Simulation summary

Q: What does r²SCAN give for the (111) facet of B2 silver(I) fluoride (top layer a half-occupied layer of F, then Ag)?
A: The F surface-atom displacement along the outward normal, referenced to the slab center is -0.27 Å.

Task: estimate the r²SCAN result for the (110) facet of cubic Er5Mg24 (I-43m) (top layer 2 Mg, then ErMg2).
Answer: Mg surface-atom displacement along the outward normal, referenced to the slab center -0.20 Å

Task: estimate the r²SCAN result for the (001) facet of monoclinic Hf3Zr2Fe2 (C2/m) (top layer Hf, then Fe).
Answer: Hf surface-atom displacement along the outward normal, referenced to the slab center -0.30 Å

Q: What does r²SCAN give for the (100) facet of monoclinic FeSbTe (P21/c) (top layer Te, then Fe)?
A: The Te surface-atom displacement along the outward normal, referenced to the slab center is 0.12 Å.

Q: What does r2SCAN+rVV10 give for the (001) facet of tetragonal CuInSe2 (copper indium diselenide) (P-4m2) (top layer a half-occupied layer of Cu, then Se)?
A: The Cu surface-atom displacement along the outward normal, referenced to the slab center is -1.18 Å.

Task: estimate the r²SCAN result for the (102) facet of triclinic Gd3NbO7 (P-1) (top layer O, then O and O).
Answer: O surface-atom displacement along the outward normal, referenced to the slab center -0.07 Å

Q: What does r2SCAN+rVV10 give for the (100) facet of orthorhombic As2S5 (arsenic pentasulfide) (Fdd2) (top layer S (out of AsS), then As (out of AsS) and S)?
A: The S surface-atom displacement along the outward normal, referenced to the slab center is -1.16 Å.

Q: What does r²SCAN give for the (001) facet of danburite (CaSi2B2O8) (top layer CaB2O3, then 2 O)?
A: The B surface-atom displacement along the outward normal, referenced to the slab center is -0.33 Å, the Ca surface-atom displacement along the outward normal, referenced to the slab center is -0.09 Å and the O surface-atom displacement along the outward normal, referenced to the slab center is 0.04 Å.

Q: What does r2SCAN+U give for the (11-20) facet of paraelectric hexagonal yttrium manganite (top layer YMnO3, then YMnO3)?
A: The Y surface-atom displacement along the outward normal, referenced to the slab center is -0.11 Å and the Mn surface-atom displacement along the outward normal, referenced to the slab center is -0.38 Å.

Task: estimate the r2SCAN+U result for the (100) facet of tetragonal FeIn(AsO4)2 (I-4m2) (top layer 2 O, then FeInAs2O4).
Answer: O surface-atom displacement along the outward normal, referenced to the slab center -0.01 Å

Q: What does r²SCAN give for the (100) facet of monoclinic Mg8ZnGa2 (C2/m) (top layer Mg, then Ga, Mg and Mg)?
A: The Mg surface-atom displacement along the outward normal, referenced to the slab center is -0.25 Å.

Q: What does r²SCAN give for the (210) facet of ullmannite-type BiIrSe (top layer a half-occupied layer of Ir, then Bi2Se2)?
A: The Ir surface-atom displacement along the outward normal, referenced to the slab center is -1.45 Å.

Q: What does r²SCAN give for the (001) facet of orthorhombic Rb2BiMoO4(PO4) (Ibca) (top layer 2 O, then Mo)?
A: The O surface-atom displacement along the outward normal, referenced to the slab center is -0.06 Å.

Q: What does r²SCAN give for the (11-26) facet of rhombohedral chromium(III) selenide (top layer 3 Se, then Cr)?
A: The Se surface-atom displacement along the outward normal, referenced to the slab center is 0.01 Å.

Q: What does r2SCAN+rVV10 give for the (101) facet of tetragonal BiIn3Te2 (I4/mmm) (top layer a half-occupied layer of Bi, then In)?
A: The Bi surface-atom displacement along the outward normal, referenced to the slab center is 0.09 Å.

Q: What does r²SCAN give for the (11-22) facet of hexagonal Zr5Pb3O (P63/mcm) (top layer Zr2Pb, then 2 Pb)?
A: The Zr surface-atom displacement along the outward normal, referenced to the slab center is -0.49 Å and the Pb surface-atom displacement along the outward normal, referenced to the slab center is 0.17 Å.

Q: What does r²SCAN give for the (0001) facet of α-Na2MgPb (top layer Na, then MgPb)?
A: The Na surface-atom displacement along the outward normal, referenced to the slab center is -0.07 Å.

Task: estimate the r²SCAN result for the (001) surface of ScAsO4 (Cmcm) (ending in half a plane of Sc over O).
Answer: Sc surface-atom displacement along the outward normal, referenced to the slab center -0.40 Å

Q: What does r²SCAN give for the (31-2) facet of monoclinic Ti2V3C4 (C2/m) (top layer Ti2V3C4, then Ti2V3C4)?
A: The Ti surface-atom displacement along the outward normal, referenced to the slab center is -0.02 Å, the C surface-atom displacement along the outward normal, referenced to the slab center is 0.08 Å and the V surface-atom displacement along the outward normal, referenced to the slab center is -0.15 Å.

Task: estimate the r²SCAN result for the (11-1) surface of CaNb(PO4)2 (C2/m) (ending in half a plane of CaO2 over O).
Answer: Ca surface-atom displacement along the outward normal, referenced to the slab center -0.69 Å

Task: estimate the r²SCAN result for the (011) surface of Sr5Zr3F22 (P21212) (ending in F over 2 F, F and F).
Answer: F surface-atom displacement along the outward normal, referenced to the slab center -0.45 Å

Task: estimate the r²SCAN result for the (100) surface of CaPtO3 (Cmcm) (ending in CaPtO3 over CaPtO3).
Answer: Ca surface-atom displacement along the outward normal, referenced to the slab center -0.10 Å and Pt surface-atom displacement along the outward normal, referenced to the slab center 0.22 Å

Q: What does r2SCAN+rVV10 give for the (041) surface of HfTe5 (Cmcm) (ending in Te (out of 3 Te) over Te, Hf, Te, 3 Te, 2 Te (out of 3 Te) and Te)?
A: The Te surface-atom displacement along the outward normal, referenced to the slab center is 0.08 Å.

Task: estimate the r²SCAN result for the (111) surface of antiperovskite Mn3CuN (Pm-3m) (ending in half a plane of N over Mn3Cu).
Answer: N surface-atom displacement along the outward normal, referenced to the slab center -0.18 Å

Task: estimate the r²SCAN result for the (010) facet of double perovskite calcium orthotellurate (top layer O, then O and CaO).
Answer: O surface-atom displacement along the outward normal, referenced to the slab center -0.38 Å

Q: What does r²SCAN give for the (311) surface of NbRuB (Pmma) (ending in RuB over 2 B)?
A: The B surface-atom displacement along the outward normal, referenced to the slab center is -0.10 Å and the Ru surface-atom displacement along the outward normal, referenced to the slab center is -0.24 Å.

Q: What does r²SCAN give for the (001) facet of monoclinic BiCuMgS3 (P21/m) (top layer S, then S and Mg)?
A: The S surface-atom displacement along the outward normal, referenced to the slab center is 0.13 Å.

Task: estimate the r2SCAN+U result for the (0001) surface of CoRuF6 (R-3) (ending in half a plane of Co over 3 F).
Answer: Co surface-atom displacement along the outward normal, referenced to the slab center -2.05 Å

Task: estimate the r²SCAN result for the (001) facet of monoclinic RhSb2 (rhodium diantimonide) (P21/c) (top layer Sb, then Sb and Rh).
Answer: Sb surface-atom displacement along the outward normal, referenced to the slab center -0.24 Å

Q: What does r²SCAN give for the (100) facet of monoclinic K3H5P4O14 (C2/c) (top layer a half-occupied layer of H, then O)?
A: The H surface-atom displacement along the outward normal, referenced to the slab center is -0.67 Å.

Task: estimate the r²SCAN result for the (100) facet of tetragonal ScZrIn2 (P4/mmm) (top layer a half-occupied layer of In, then ScZr).
Answer: In surface-atom displacement along the outward normal, referenced to the slab center -0.13 Å

Task: estimate the r2SCAN+U result for the (01-15) facet of rhombohedral BaNi2V2O8 (barium nickel vanadate) (R-3) (top layer O, then 2 O).
Answer: O surface-atom displacement along the outward normal, referenced to the slab center -0.14 Å